First-principles data

InSbTe3 [Pnma]
functional: r2SCAN+rVV10
m*h,b: 0.24 m₀
hole eff. mass (c direction): 1.2 m₀
hole effective mass along [100]: 1.2 m₀